Computed values

| Crystal | Case | Theory | Remark | Result |
|---|---|---|---|---|
| gaseous Si(OCH3)2(CH2CH2CH3)(Si(OSiH3)3) | - | ωB97X-D3(BJ) | - | molecular dipole moment 1.90 D |
| antipolar orthorhombic (Pbca) Hf0.5Zr0.5O2 doped with 6.25 cat.% Gd, charge-compensated by oxygen vacancies on 1.56% of the O sites | εxx = εyy = +2% referred to the polar phase's (111) plane, this phase's own lowest-energy orientation, one SQS realization, Hf15Zr15Gd2O63 | HSE06 on r2SCAN+rVV10 geometries | not checked against measurements | energy referenced to the polar Pca21 film -2.6 meV per formula unit |